Simulation summary

Formula; System; Method; Remark; ¹⁷O NMR quadrupolar coupling parameter C_Q [MHz]
a-InGaZnO₄; "O atom (bonded to 1 In and 2 Ga; 3.13 Å from the defect) at an O vacancy (charge +2; the missing O was bonded to 2 Ga and 1 Zn; nearest metals Ga at 1.6 Å, Zn at 1.9 Å, Zn at 2.5 Å, Ga at 2.8 Å and Zn at 3.1 Å)"; LAK on r²SCAN geometries; "such values missed their lab check; a learned potential made the glass; includes a lasting rearrangement of the glass"; 5.09